DFT results

| formula | symmetry | case | method | remark | result |
|---|---|---|---|---|---|
| diffusion of the Si vacancy along the (101) twin boundary in MnP-type NiSi | - | - | PBEsol | not checked against measurements | migration energy along [010] 0.82 eV; migration energy along [-101] 0.84 eV; minimum migration barrier over directions, relative to the bulk value -0.14 eV; migration barrier in the easiest direction minus the bulk's, plus the segregation energy -0.02 eV |
| HfZrO4 | Pc | Cu migration by the interstitial mechanism, an ordered alloy, path: the lowest for long-range travel along one line, charge +1 | HSE06 | not checked against measurements | migration energy ΔE$_m$ 1.18 eV |
| 3C-SiC | F-43m | O migration by the interstitial mechanism, path: the lowest for long-range travel, charge 0 | r2SCAN | depends on the cell's size; not checked against measurements | migration energy ΔE$_m$ 2.84 eV; activation volume for migration (positive when the barrier increases with pressure) 0.6 Å³; strain derivative of the migration barrier for biaxial strain in the (001) plane (tensile positive), minimum over orientations -38 meV/%; dE_m/dε for in-plane biaxial strain, (001) plane (ε > 0 in tension, max. over orientations) 41 meV/%; minimum strain derivative of the migration barrier over orientations, uniaxial stress along [110] (tensile strain positive) -69 meV/%; (∂E$_m$/∂ε)_max over orientations, uniaxial stress along [110], tension positive 112 meV/% |
| TaTiN$_2$ | I4$_1$/amd, #141 | migration of the Ni interstitial, an ordered alloy | r2SCAN | not checked against measurements | migration energy along [100] 0.90 eV; barrier to long-range 3D migration 0.96 eV; highest saddle-point energy along the Ni diffusion path relative to bulk Ni 6.44 eV |
| wurtzite aluminum nitride | P6$_3$mc, #186 | migration of the K interstitial, path: the lowest for long-range travel within one plane, charge +1 | PBEsol | depends on the cell's size; not checked against measurements | migration energy ΔE$_m$ 1.06 eV |
| Cu (copper) | Fm-3m, #225 | Cu vacancy diffusion, self-diffusion | r2SCAN | not checked against measurements | barrier to long-range 3D migration 0.81 eV |
| V_Rh on RhSi(001) (MnP prototype, Si termination) | - | ideal cut, lowest-energy termination | r2SCAN | this method missed its lab check on pure metals' adatoms; a lower path may exist; may depend on the cell's size; this ideal face wouldn't be stable in equilibrium | migration energy along [010] 0.84 eV; migration barrier across [010] 1.11 eV |
| TiN (titanium nitride) | Fm-3m, #225 | vacancy-assisted Co migration, on N's site, paired with a vacancy of N | r2SCAN | not checked against measurements; activation energies built on it missed their lab check | barrier to long-range 3D migration 2.67 eV; highest saddle-point energy for solute jumps, relative to the most stable solute–vacancy pair 1.00 eV |
| CoSi$_2$ (cobalt disilicide) | Fm-3m, #225 | migration of the Ta interstitial | optB86b-vdW on r2SCAN geometries | not checked against measurements | barrier to long-range 3D migration 2.86 eV; highest saddle-point energy along the Ta diffusion path relative to bulk Ta 3.22 eV |
| Ni vacancy migration along the Σ3 [1-10](111) symmetric tilt GB of NiAl (CsCl structure) | - | - | r2SCAN | not checked against measurements | migration energy along [1-10] 2.25 eV; migration energy along [11-2] 2.25 eV; minimum migration barrier over directions, relative to the bulk value -0.54 eV; migration barrier in the easiest direction minus the bulk's, plus the segregation energy -0.74 eV |
| WC (tungsten carbide) | P-6m2, #187 | migration of the Ag interstitial | HSE06 on r2SCAN geometries | not checked against measurements; a hybrid on so coarse a k-mesh is unreliable in a metal | barrier to migration parallel to the (001) plane 1.95 eV |
| 3C-silver | - | Ag vacancy diffusion, path: a nearest-neighbour hop | PBEsol | - | migration energy ΔE$_m$ 0.72 eV |
| RuAl (ruthenium aluminide) | Pm-3m, #221 | vacancy-assisted Cu migration, on Al's site, paired with a vacancy of Al | RPBE on r2SCAN geometries | not checked against measurements; a structure wasn't relaxed in its final electronic state; an upper bound; activation energies built on it missed their lab check | barrier to long-range 3D migration 2.99 eV; highest saddle-point energy for solute jumps, relative to the most stable solute–vacancy pair 1.02 eV |
| AlPd | P2$_1$3, #198 | Pd_Al-V_Al pair | PBEsol | the same calculation in r2SCAN missed its lab check on diffusion in compounds | migration energy ΔE$_m$ 1.16 eV; Q (formation plus migration), stoichiometric crystal at 300 °C 4.45 eV |
| Ta | Im-3m | C migration by the interstitial mechanism, path: the lowest for long-range travel | r2SCAN | - | migration energy ΔE$_m$ 1.60 eV |
| Al$_3$Sc (scandium trialuminide) | Pm-3m, #221 | V$_\text{Al}$ center | r2SCAN | this method missed its lab check on diffusion in compounds | migration energy ΔE$_m$ 1.05 eV; Q (formation plus migration), stoichiometric crystal at 300 °C 2.32 eV |
| the Zr adatom on Al-terminated D023 Al3Zr(103) | - | ideal cut, lowest-energy termination | RPBE | the same calculation in r2SCAN missed its lab check on pure metals' adatoms; its lowest form is Zr on Al's site plus Al adatom; a lower path may exist; a lower form of the defect may exist; uses lower magnetic states in which it wasn't relaxed; this ideal face wouldn't be stable in equilibrium | migration barrier across [010] 1.78 eV; ΔE$_f$ + ΔE$_m$ for diffusive transport perpendicular to [010], stoichiometric crystal at 300 °C 2.68 eV; transition-state energy relative to the unreconstructed defect for migration perpendicular to [010] 1.74 eV |
| diffusion of the Ir vacancy along the metastable form of the coincidence interface of IrAl(110) with O-terminated α-quartz SiO2(0001) | - | matched at 10:6 surface cells, rotated by 0°, SiO2 strained by 1.4% and -0.6% | r2SCAN | this method missed its lab check; an idealized interface; the clean interface may be only metastable | migration energy along [001] 3.44 eV; migration energy along [1-10] 2.65 eV; minimum migration barrier over directions, relative to the bulk value -2.12 eV; migration barrier in the easiest direction minus the bulk's, plus the segregation energy -3.11 eV |
| MoSi$_2$ (molybdenum disilicide) | I4/mmm, #139 | vacancy-assisted Zn migration, on Si's site, paired with a vacancy of Si | PBEsol on r2SCAN geometries | not checked against measurements; activation energies built on it missed their lab check | barrier to migration parallel to the (001) plane 0.49 eV; upper limit on the migration energy for diffusion in all three dimensions 1.32 eV; highest saddle-point energy for solute jumps, relative to the most stable solute–vacancy pair 0.37 eV |
| diffusion of the O self-interstitial along the (101) twin boundary in monoclinic ZrO2 | - | charge -2 | r2SCAN | not checked against measurements; no finite-size charge correction | migration energy along [010] 0.71 eV; migration energy along [-101] 0.56 eV; minimum migration barrier over directions, relative to the bulk value 0.36 eV |
| diffusion of the Al self-interstitial in bulk IrAl | - | - | r2SCAN | this method missed its lab check | activation barrier for migration 0.58 eV |
| LaAl$_2$ | Fd-3m, #227 | V_Al–V_La complex | r2SCAN | this method missed its lab check on diffusion in compounds | migration energy ΔE$_m$ 0.89 eV; Q (formation plus migration), stoichiometric crystal at 300 °C 3.38 eV |
| ferroelectric orthorhombic hafnium oxide | - | migration of the C interstitial, path: the lowest for long-range travel along one line, charge +4 | PBEsol | not checked against measurements | migration energy ΔE$_m$ 0.72 eV |
| single vacancy at the (110) surface of face-centered cubic aluminum | - | in a larger cell of 160 sites, ideal cut | PBEsol | the same calculation in r2SCAN missed its lab check on pure metals' adatoms; this ideal face wouldn't be stable in equilibrium | migration energy along [-110] 0.57 eV; migration barrier across [-110] 0.57 eV |